Computed values

SCAN predicts that Al4 Pt3 Rh1 [Im-3m] (remark: doubtful: the cell and its end members may not have kept one structure) has an energy of mixing from RhAl and PtAl in the Pm-3m structure of 11.73 meV/atom.
SCAN gives Al2 Pt1 Rh1 [P4/mmm] (remark: doubtful: the cell and its end members may not have kept one structure) an energy of mixing from RhAl and PtAl in the Pm-3m structure of -22.06 meV/atom.